According to RPBE on r2SCAN geometries, the midpoint of the slip by 1/6[11-2] on (111) in a random fcc Cu0.75Ag0.25 alloy (without segregation) (remark: not checked against measurements) has a generalized stacking fault energy (GSFE) of 106 mJ/m².
According to RPBE on r2SCAN geometries, the (111) generalized stacking fault at the midpoint of the 1/6[11-2] shear in an fcc Cu0.5Pd0.5 random solid solution (no segregation) (remark: not checked against measurements) has a generalized stacking fault energy (GSFE) of 156 mJ/m².
According to PBEsol on r2SCAN geometries, the (111) generalized stacking fault at the midpoint of the 1/6[11-2] shear in an fcc Ag0.833Mg0.167 random solid solution (no segregation) (remark: not checked against measurements) has a generalized stacking fault energy (GSFE) of 104 mJ/m².
At the RPBE on r2SCAN geometries level, the (111) generalized stacking fault at the midpoint of the 1/6[11-2] shear in an fcc Ag0.75Au0.25 random solid solution (no segregation) (remark: not checked against measurements) shows a generalized stacking fault energy (GSFE) of 84.6 mJ/m².
At the RPBE on r2SCAN geometries level, a disordered bcc W0.25Mo0.75 alloy slipped on (110) by half the Burgers vector 1/2[1-11] (no segregation) (remark: not checked against measurements) shows a generalized stacking fault energy (GSFE) of 1465 mJ/m².
According to PBEsol on r2SCAN geometries, the (111) generalized stacking fault at the midpoint of the 1/6[11-2] shear in an fcc Ag0.833Zn0.167 random solid solution (no segregation) (remark: not checked against measurements) has a generalized stacking fault energy (GSFE) of 97.8 mJ/m².
At the RPBE on r2SCAN geometries level, the midpoint of the slip by 1/6[11-2] on (111) in a random fcc Cu0.5Au0.5 alloy (without segregation) (remark: not checked against measurements) shows a generalized stacking fault energy (GSFE) of 97.7 mJ/m².
At the DFT (r2SCAN) level, the (111) generalized stacking fault at the midpoint of the 1/6[11-2] shear in an fcc Al0.917Li0.083 random solid solution (no segregation) (remark: not checked against measurements) shows a generalized stacking fault energy (GSFE) of 189 mJ/m².
According to RPBE on r2SCAN geometries, the (111) generalized stacking fault at the midpoint of the 1/6[11-2] shear in an fcc Ir0.833Ru0.167 random solid solution (no segregation) (remark: not checked against measurements) has a generalized stacking fault energy (GSFE) of 664 mJ/m².
According to RPBE on r2SCAN geometries, the (111) generalized stacking fault at the midpoint of the 1/6[11-2] shear in an fcc Al0.833Ag0.167 random solid solution (no segregation) (remark: not checked against measurements) has a generalized stacking fault energy (GSFE) of 144 mJ/m².
At the RPBE on r2SCAN geometries level, the (111) generalized stacking fault at the midpoint of the 1/6[11-2] shear in an fcc Al0.917Ga0.083 random solid solution (no segregation) (remark: not checked against measurements) shows a generalized stacking fault energy (GSFE) of 128 mJ/m².
According to RPBE on r2SCAN geometries, the (111) generalized stacking fault at the midpoint of the 1/6[11-2] shear in an fcc Al0.833Zn0.167 random solid solution (no segregation) (remark: not checked against measurements) has a generalized stacking fault energy (GSFE) of 139 mJ/m².